First-principles data

Compound & Symmetry & Functional & Remark & Highest-frequency Γ mode without LO–TO splitting [cm-1] \\
\hline
PtCu3 & I4/mmm & DFT (r2SCAN) & without LO-TO splitting & 234 \\
Cu$_3$SbTe$_4$ & I-42m, No. 121 & DFT (r2SCAN) & without LO-TO splitting & 173 \\
CaNi & P6$_3$/mmc, No. 194 & DFT (r2SCAN) & without LO-TO splitting & 315 \\
Bi$_2$MgO$_6$ & P-31m, No. 162 & DFT-PBEsol & without LO-TO splitting & 552 \\